compound & space group & system & method & volume [Å³/atom] \\
\hline
Ge6SiC & R3m & +0.5% uniaxial strain along [0001] & r²SCAN+rVV10 & 20 \\